{"compound": "EuIn4", "space_group": "C2/m", "system": "recoil-free γ-ray resonance absorption by europium-151", "method": "DFT (r2SCAN)", "δ(Eu) relative to EuF3 [mm/s]": -11.4, "e²qQ for Eu [mm/s]": 5.22, "electric field gradient Vzz at Eu [×10²¹ V/m²]": 4.15, "EFG asymmetry parameter η at the Eu site": 0.56}
{"compound": "EuMnO3", "space_group": "Pnma", "system": "151Eu Mössbauer spectrum", "method": "DFT (r2SCAN)", "δ(Eu) relative to EuF3 [mm/s]": -4.3}
{"compound": "EuBS3O12", "space_group": "C2/c", "system": "recoil-free γ-ray resonance absorption by europium-151", "method": "DFT (r2SCAN)", "δ(Eu) relative to EuF3 [mm/s]": 0.1}
{"compound": "EuMgPb2", "space_group": "P4/mmm", "system": "recoil-free γ-ray resonance absorption by europium-151", "method": "DFT (r2SCAN)", "δ(Eu) relative to EuF3 [mm/s]": -9.1, "e²qQ for Eu [mm/s]": -2.29, "electric field gradient Vzz at Eu [×10²¹ V/m²]": -1.82, "EFG asymmetry parameter η at the Eu site": 0.00}
{"compound": "Rb2KEuF6", "space_group": "P21/c", "system": "recoil-free γ-ray resonance absorption by europium-151", "method": "DFT (r2SCAN)", "δ(Eu) relative to EuF3 [mm/s]": 2.3}
{"compound": "Rb2EuP4O12", "space_group": "I-4", "system": "recoil-free γ-ray resonance absorption by europium-151", "method": "DFT (r2SCAN)", "δ(Eu) relative to EuF3 [mm/s]": -15.1, "e²qQ for Eu [mm/s]": -3.10, "electric field gradient Vzz at Eu [×10²¹ V/m²]": -2.47, "EFG asymmetry parameter η at the Eu site": 0.00}
{"compound": "EuMn2Sb2", "space_group": "P-3m1", "system": "recoil-free γ-ray resonance absorption by europium-151", "method": "r2SCAN+rVV10", "δ(Eu) relative to EuF3 [mm/s]": -11.0, "e²qQ for Eu [mm/s]": -0.64, "electric field gradient Vzz at Eu [×10²¹ V/m²]": -0.51, "EFG asymmetry parameter η at the Eu site": 0.00}
{"compound": "PbEu2SnTe4", "space_group": "P4/mmm", "system": "recoil-free γ-ray resonance absorption by europium-151", "method": "r2SCAN+rVV10", "δ(Eu) relative to EuF3 [mm/s]": -11.6, "e²qQ for Eu [mm/s]": 1.39, "electric field gradient Vzz at Eu [×10²¹ V/m²]": 1.11, "EFG asymmetry parameter η at the Eu site": 0.03}
{"compound": "Ca2EuSbBr3", "space_group": "P4/mmm", "system": "151Eu Mössbauer spectrum", "method": "r2SCAN+rVV10", "δ(Eu) relative to EuF3 [mm/s]": -12.2, "e²qQ for Eu [mm/s]": -20.84, "electric field gradient Vzz at Eu [×10²¹ V/m²]": -16.6, "EFG asymmetry parameter η at the Eu site": 0.00}
{"compound": "EuV2O2F8", "space_group": "P-1", "system": "151Eu Mössbauer spectrum", "method": "r2SCAN+rVV10", "δ(Eu) relative to EuF3 [mm/s]": -6.7}
{"compound": "EuPaP2", "space_group": "R-3m", "system": "recoil-free γ-ray resonance absorption by europium-151", "method": "DFT (r2SCAN)", "δ(Eu) relative to EuF3 [mm/s]": -7.9, "e²qQ for Eu [mm/s]": -3.05, "electric field gradient Vzz at Eu [×10²¹ V/m²]": -2.43, "EFG asymmetry parameter η at the Eu site": 0.00}
{"compound": "Rb2EuMgSb2", "space_group": "P-4m2", "system": "recoil-free γ-ray resonance absorption by europium-151", "method": "r2SCAN+rVV10", "δ(Eu) relative to EuF3 [mm/s]": -8.8, "e²qQ for Eu [mm/s]": 3.49, "electric field gradient Vzz at Eu [×10²¹ V/m²]": 2.78, "EFG asymmetry parameter η at the Eu site": 0.00}